DFT results

| compound | space group | functional | result |
|---|---|---|---|
| tetragonal GeHfRh5 | #123 | r²SCAN | 400–700 nm absorption cross section per volume of a sphere in water in the small-particle limit 12 μm²/μm³; 700–1350 nm absorption cross section per volume of a sphere in water in the small-particle limit 4.7 μm²/μm³ |
| orthorhombic BH3Se | #26 | r2SCAN+rVV10 | ⟨q_Bader⟩(B) 1.62 e; ⟨q_Bader⟩(H) -0.44 e; ⟨q_Bader⟩(Se) -0.30 e |
| tetragonal Rh5Sc3Si2 | #127 | r²SCAN | partial DOS of Sc 3d states at E_F per eV and Sc atom 0.26; partial DOS of Rh 4d states at E_F per eV and Rh atom 0.19; partial DOS of Si 3p states at E_F per eV and Si atom 0.12 |
| monoclinic silicon disulfide | #14 | HSE | calculated direct gap E_g^dir 4.29 eV; calculated E_g (with SOC) 4.08 eV |
| Y3Ru3Al | Cmcm | r²SCAN | unscreened intraband plasma energy 2.60 eV; minimum unscreened plasma energy over polarizations 2.50 eV; lowest bulk plasmon energy 12.99 eV; plasmonic quality factor −ε_1/ε_2 at 633 nm 0.07; solar-weighted absorptance of an optically thick sample 41 %; T_vis of a 10 nm film 22 % |
| SbP3O9 | Cc | r²SCAN | shear modulus μ 21.2 GPa; Young's modulus E 54.8 GPa; Poisson's ratio σ 0.29; ρ_calc 3.07 g/cm³; bulk modulus of elasticity 41.9 GPa; universal elastic anisotropy index 1.5 |
| orthorhombic Br2CuLi4N | #71 | r²SCAN | nearest-neighbour Cu–N distance 1.84 Å; nearest-neighbour Li–N distance 1.98 Å; nearest-neighbour Li–Br distance 2.66 Å |
| cubic ordered In1.5Ga0.5F3 | #225 | r²SCAN | distance to the convex hull 102 meV per atom; energy of cohesion 3.72 eV per atom; ρ_calc 4.98 g/cm³ |